## K6MnSe4 (potassium manganese selenide) (P63mc), neutral point defect V_Se (7-fold site), periodic cell with 44 atoms
DFT-PBEsol results
largest displacement magnitude among host-lattice atoms: 0.128 Å

## ordered Mg0.5Zn0.5O (P3m1), neutral point defect Cu_i, periodic cell with 36 atoms
DFT-PBE results
largest displacement magnitude among host-lattice atoms: 0.606 Å

## ilmenite-type ZnGeO3 (R-3), neutral point defect F_i, periodic cell with 40 atoms
DFT-PBEsol results
largest displacement magnitude among host-lattice atoms: 0.255 Å

## Al2NP (R3m), neutral point defect H_i, periodic cell with 28 atoms
DFT-PBEsol results
largest displacement magnitude among host-lattice atoms: 0.935 Å

## InGa3Al2N6 (P3m1), neutral O interstitial, 36-atom cell
DFT-PBE results
largest displacement magnitude among host-lattice atoms: 0.636 Å

## InHF2 (P4/mmm), neutral H interstitial, 32-atom cell
DFT-PBE results
largest displacement magnitude among host-lattice atoms: 0.035 Å

## ordered Hf0.5Zr0.5GeO4 (I-4), neutral point defect V_O (site 1 of 2), periodic cell with 24 atoms
DFT-PBE results
largest displacement magnitude among host-lattice atoms: 0.324 Å

## marcasite-type RuP2, neutral point defect P_i, periodic cell with 24 atoms
DFT-r2SCAN results
largest displacement magnitude among host-lattice atoms: 0.496 Å

## SiCO4 (C2221), neutral point defect O_i, periodic cell with 24 atoms
DFT-PBE results
largest displacement magnitude among host-lattice atoms: 0.675 Å

## TaWMo2Se8 (tantalum tungsten molybdenum selenide) (Pmm2), neutral point defect Mo_i, periodic cell with 24 atoms
PBE+D3(BJ) results
largest displacement magnitude among host-lattice atoms: 0.226 Å

## Mg-Cd compound Mg5Cd (C2/m), neutral point defect Cd_i, periodic cell with 36 atoms
DFT-PBE results
largest displacement magnitude among host-lattice atoms: 2.390 Å

## ordered Al0.75In0.25P (P-43m), neutral point defect Li_i, periodic cell with 32 atoms
DFT-PBEsol results
largest displacement magnitude among host-lattice atoms: 0.087 Å

## CaF2 (Fm-3m), neutral Ca interstitial, 24-atom cell
DFT-PBE results
largest displacement magnitude among host-lattice atoms: 0.319 Å

## Cu2Al3 (P-3m1), neutral H interstitial, 30-atom cell
DFT-PBE results
largest displacement magnitude among host-lattice atoms: 0.084 Å

## SnSSe (P3m1), neutral F interstitial, 24-atom cell
PBE+D3(BJ) results
largest displacement magnitude among host-lattice atoms: 0.711 Å

## CsGdCdTe3 (Cmcm), neutral Te interstitial, 36-atom cell
DFT-PBEsol results
largest displacement magnitude among host-lattice atoms: 1.344 Å

## Al3PAs2 (I-4m2), neutral point defect Li_i, periodic cell with 30 atoms
DFT-r2SCAN results
largest displacement magnitude among host-lattice atoms: 0.058 Å

## ordered Sn0.25Ge0.125Si0.625 (Cm), neutral point defect Si_i, periodic cell with 32 atoms
DFT-PBE results
largest displacement magnitude among host-lattice atoms: 1.923 Å

## Ga6As5Sb (R3), neutral point defect As_i, periodic cell with 24 atoms
DFT-PBEsol results
largest displacement magnitude among host-lattice atoms: 1.543 Å

## B20 CoSi, neutral point defect V_Si, periodic cell with 32 atoms
DFT-PBE results
largest displacement magnitude among host-lattice atoms: 0.087 Å

## ordered Ta0.25Nb0.75N (P-6m2), neutral point defect H_i, periodic cell with 24 atoms
DFT-PBEsol results
largest displacement magnitude among host-lattice atoms: 0.058 Å

## ordered Si0.75Ge0.25O2 (C2), neutral point defect V_Si (site 1 of 2), periodic cell with 24 atoms
DFT-r2SCAN results
remark: doubtful
largest displacement magnitude among host-lattice atoms: 0.927 Å

## dwornikite (H2NiSO5), neutral point defect Ni_i, periodic cell with 36 atoms
DFT-PBE results
largest displacement magnitude among host-lattice atoms: 0.223 Å

## Hf3ZrO8 (Pmm2), neutral Li interstitial, 24-atom cell
DFT-PBEsol results
largest displacement magnitude among host-lattice atoms: 0.205 Å